Calculated properties

Calculations on a stepped Mo(321) slab with one Si-for-Mo substitution in its topmost atomic plane with r²SCAN+rVV10 on rescaled rev-vdW-DF2 geometries (remark: the same calculation in rev-vdW-DF2 missed its lab check on pure metals) yield a substitution energy of Si for Mo relative to bulk Si and bulk Mo of -2.08 eV and an E$_{segr}$ from a like site at 4.0 Å depth to this site (negative if exothermic) of -1.68 eV.

With rev-vdW-DF2, we obtain for a single carbon atom substituted into the rhodium lattice 1.2 Å beneath the (110) face (C relaxes off the site) (remark: this method missed its lab check on pure metals) a ΔE$_{f}$(C_Rh) vs. CH$_{4}$(g) − 2 H$_{2}$(g) and solid Rh of 2.29 eV and an E$_{segr}$ from a like site at 5.2 Å depth to this site (negative if exothermic) of -1.07 eV.

Calculations on Ta in place of one Cu atom in the top plane of the Cu(110) surface with BEEF-vdW on rescaled rev-vdW-DF2 geometries (remark: the same calculation in rev-vdW-DF2 missed its lab check on pure metals) yield a substitution energy of Ta for Cu relative to bulk Ta and bulk Cu of 2.42 eV and an E$_{segr}$ from a like site at 3.7 Å depth to this site (negative if exothermic) of 1.15 eV.

Calculations on a single chlorine atom substituted into the tantalum lattice 4.6 Å beneath the (110) face (Cl relaxes off the site) with r²SCAN+rVV10 on rescaled rev-vdW-DF2 geometries (remark: the same calculation in rev-vdW-DF2 missed its lab check on pure metals) yield a Cl-for-Ta substitutional energy with μ(Cl) = E(HCl, gas) − ½E(H$_{2}$, gas) and μ(Ta) = E(solid Ta) per atom of 2.40 eV.